Computed values

Calculations on the reaction Ru(acac)(CO)2* → Ru(CO)2* + acac* on Al-terminated RuAl(100) (acac: acetylacetonate) with rev-vdW-DF2 (remark: an earlier saddle may be higher) yield a Ru-O distance in the transition state (breaking bond) of 3.37 Å, a magnitude of the transition state's imaginary frequency (rigid slab) of 26 cm-1, a net Bader charge on the adsorbate in the transition state of -3.01 e and a zero-point correction to the forward barrier of -0.03 eV.

Calculations on the surface reaction RuO(C₆H₆)_ads → Ru(C₆H₆)_ads + O_ads on single-crystal Ru(0001) with rev-vdW-DF2 yield a Ru-O distance in the transition state (breaking bond) of 2.49 Å, a magnitude of the transition state's imaginary frequency (rigid slab) of 98 cm-1, a net Bader charge on the adsorbate in the transition state of -0.49 e and a zero-point correction to the forward barrier of 0.07 eV.